| Formula | Symmetry | Case | Method | Remark | CBM effective mass [mₑ] | experiment |
|---|---|---|---|---|---|---|
| SiO2 | P6222 | +3% biaxial strain in the (11-20) plane, other dimensions held | DFT (LDA) | - | 0.52 | SiO2 (amorphous): electron mass 0.5 m_e (film, tunnelling effective mass, thermally grown thin oxide, Fowler-Nordheim tunnelling) |
| monoclinic CdHgZn2S4 | Cm, monoclinic | -3% biaxial strain parallel to (100) | TPSS | - | 0.13 | - |
| P2Se5 | Fdd2 | - | DFT (PBEsol) | - | 0.51 | - |
| monoclinic Ga4Al2P5Sb | Cm, monoclinic | - | vdW-DF-C09 | doubtful | 0.36 | - |